{"compound": "amorphous Si3N4 with 4.3 NH2 and 4.3 NH per 100 Å² of surface", "system": "reaction N-H* + Hf(MeCp)2Me(OMe) → N-Hf(MeCp)2(OMe)* + CH4 (Hf(MeCp)2Me(OMe) = methoxo(methyl)bis(methylcyclopentadienyl)hafnium) at a full inhibitor layer of butanal (bound by butanal → C4H8O*; 0.9 per nm²), 1.16 nm² surface unit cell", "method": "r2SCAN+rVV10", "remark": "one patch of a glass that a learned potential made; the slab has a lower form", "Bader net atomic charge of the reacting N at the saddle point [e]": -1.74, "Bader net atomic charge of the reacting H at the saddle point [e]": 0.36, "Bader net atomic charge of the reacting Hf at the saddle point [e]": 2.33, "Bader net atomic charge of the reacting C at the saddle point [e]": -0.42}